With PBEsol, we obtain for Rb3SbTe3 (space group R3m, rhombohedral) a stiffness matrix element C13 of 8.84 GPa, a stiffness matrix element C33 of 31.71 GPa, a stiffness matrix element C44 of 6.42 GPa, a Voigt-Reuss-Hill Poisson ratio ν_VRH of 0.264, a polycrystalline P-wave velocity of 2.219 km/s and a polycrystalline transverse sound velocity of 1.257 km/s.
Calculations on ScAgGa2 (space group P4/mmm) with PBEsol yield a stiffness matrix element C13 of 72.74 GPa, a stiffness matrix element C33 of 140.2 GPa, a stiffness matrix element C44 of 57.48 GPa, a Voigt-Reuss-Hill Poisson ratio ν_VRH of 0.288, a polycrystalline P-wave velocity of 4.680 km/s and a polycrystalline transverse sound velocity of 2.555 km/s.